Simulation summary

r2SCAN meta-GGA gives Ba(ClO4)2·3H2O (space group P63/m) a band-gap shift per unit pressure of 123 meV/GPa, a calculated band-gap deformation potential dE_g/d ln V of -3.38 eV, a calculated hydrostatic deformation potential of the lowest direct gap (dE/d ln V) of -3.16 eV and a B of 27.6 GPa.
r2SCAN+rVV10 gives Ca4BiNSe (space group Cmcm) a formation energy per atom of -1.5 eV per atom.
HSE06 hybrid DFT gives ScNbPd2Sn2 (space group Pmn21) a calculated bandgap of 0.6 eV.
r2SCAN+rVV10 predicts that C10H17N3O4 (space group P21) has an effective mass of electrons of 9.50 m_0.
r2SCAN+U gives ZnFeSnF6 (space group C2) a formation energy per atom of -2.5 eV per atom.
r2SCAN meta-GGA predicts that HfCu6Si2 (space group P4/mmm) has a product of resistivity and electron mean free path along the least favourable axis of 12.7 ×10⁻¹⁶ Ω m².
r2SCAN+rVV10 gives C9H4MnN2O4 (space group P21/c) an energy above hull (E_hull) of 172 meV per atom, a cohesive energy of the solid of 5.66 eV per atom and a volumetric mass density of 2.17 g/cm^3.
r2SCAN+rVV10 gives La4B4Br5 (space group C2/m) a minimum B–B interatomic distance of 1.59 Å, a La–B nearest-neighbor distance of 2.63 Å and a La–Br nearest-neighbor distance of 3.07 Å.